Calculated properties

compound & space group & system & functional & remark & result \\
\hline
Mg3Sc4Ru & P4/mmm & (110) surface, 11.4 Å film & BEEF-vdW & doubtful & mean density of states in a window of roughly ±0.2 eV centred on E$_{F}$ 1.177 states/eV per atom \\
BaSrCa$_{2}$Sb$_{2}$O & Imm2, orthorhombic & - & hybrid DFT (HSE06) & - & Debye characteristic temperature from elastic data 250.2 K \\